DFT results

bare copper(111), trimethylaluminium adsorbed, 0.88 nm² cell
functional: r2SCAN+rVV10
minimum Al(molecule)–Cu(surface) distance: 2.52 Å
minimum C(molecule)–Cu(surface) distance: 2.20 Å
maximum fractional increase in the molecule's Al-C bond length upon adsorption: 9 %

amorphous mixed oxide of indium, gallium and zinc in the atomic proportions 1:3:6, O atom (neighbours Ga at 1.87 Å (which has 4 O), Ga at 1.91 Å (4 O), Ga at 1.91 Å (4 O)), defect-free, quenched sample 3
functional: r2SCAN
remark: not checked against measurements; a learned potential made the glass
initial-state contribution to the O 1s binding energy shift from the average over O atoms in the defect-free film: 0.63 eV